Calculated properties

Crystal & Space group & System & Method & Calculated bandgap energy [eV] \\
\hline
tetragonal intermetallic BaMgAl3 & #119 & keeping the BaMgGa3 lattice & HISS & 0.00 \\